Calculated properties

α-cristobalite SiO2(101) with 4.9 single silanols per nm², band of the bend of OH bonded to Si (mixed with the Si-O stretch of OH bonded to Si; motion of the slab's own bonds; the lower in wavenumber of 2 such; 2 modes per cell) at the reacting site after the step La-O-H* + HfCl4 → La-O-HfCl3* + HCl (earlier: LaCp3 binds at O-H and loses Cp as CpH, then H2O replaces the grafted group's Cp with OH, releasing CpH (twice)), 1.6 nm² cell / r2SCAN+rVV10 (remark: not checked against measurements; the product may have lower forms; less sure, as it couples to atoms that were held) / IR intensity per cell with the field normal to the surface: 82 km/mol
hydrogen-terminated silicon (100)-(2×1) with one hydrogen atom at each end of every dimer, band of the wag of H bonded to Ru and Si (one mode per cell) at the reacting site after the step Si-H* + Ru(EtCp)(dmpd) → Si-Ru(EtCp)* + Hdmpd (dmpd = 2,4-dimethylpentadienyl), 1.2 nm² cell / DFT-PBEsol (remark: not checked against measurements; the product may have lower forms) / IR intensity per cell with the field normal to the surface: 3.0 km/mol
β-Si3N4(10-10) with NH2 and NH coverages of 4.5 and 4.5 nm⁻², band of the rock of NH2 bonded to Si (the lower in wavenumber of 2 such; one mode per cell) at the reacting site after the step N-H* + Hf(NMe2)4 → N-Hf(NMe2)3* + HNMe2, 1.3 nm² cell / rev-vdW-DF2 (remark: not checked against measurements; the product may have lower forms) / IR intensity per cell with the field normal to the surface: 1.8 km/mol